As measured, unstrained MnS (α, Fm-3m) has an ordered moment of 5 μB (for Mn, 4.2 K). MnS [R-3m] (+1.5% biaxial strain in the (10-10) plane) was studied in DFT (PBEsol), where its largest on-site spin moment equals 4.068 μB, its E_strain equals 3.180 meV atom⁻¹ and its avg. in-plane stress (+ = tension) equals 2.244 GPa.

B2NP [P-6m2] was studied in r2SCAN+rVV10, where its ΔEf equals 0.1 eV/atom.